First-principles data

At the SCAN+rVV10 level, C4MnMo5N4Ru2 (P3m1) (two solute atoms near each other) shows a N(E) within ~0.4 eV of EF of 0.521 states/eV per atom.
According to vdW-DF-cx, a Hf-on-Ti substitution (HfTi) in InIr2Ti (I4/mmm) (20% Hf doping) has a N(E) within ~0.4 eV of EF of 0.304 states/eV per atom.
At the r²SCAN level, CHf2NZr2 (Cmmm) shows a N(E) within ~0.4 eV of EF of 0.483 states/eV per atom.
According to r²SCAN, Hf3ZrN4 (P63/mmc) has a N(E) within ~0.4 eV of EF of 0.238 states/eV per atom.